DFT results

TiVMo2O6 (No. 146), -1% uniaxial deformation along [0001] | r²SCAN | mean transverse strain ε_trans 0.461 %
Pu2InSi (No. 123) | r²SCAN (remark: not the ground state) | total magnetic moment per atom 0.00 μB/atom
Ta2MoO8 (No. 65) | PET-OMAD-S (machine-learned potential) | bulk elastic modulus 221 GPa
SiSSe (P21/c), +2% uniaxial strain along [001] | HSE06+D3 | cell volume per atom 26.4 Å³/atom
Na3CrO4 (No. 121) | SevenNet-0 (machine-learned potential) (remark: without LO-TO splitting) | top zone-centre optical mode 731 cm^-1
PbSi3C2Ge2 (No. 115), at the lattice parameters of SnSi3C2Ge2 | r²SCAN | electronic density of states near the Fermi level (within about 0.2 eV) 0.161 states/eV per atom
In2B5P3As4 (No. 160), pressurized to 3 GPa | PET-OMat-S (machine-learned potential) | cell volume per atom 15.7 Å³/atom
Cu2HgSnTe4 (No. 121), biaxial ε_∥ = +1.5%, (100) plane | r²SCAN | energy difference ΔE with respect to the unstrained lattice 2.246 meV atom⁻¹ | mean in-plane stress σ_∥ (positive = tensile) 0.813 GPa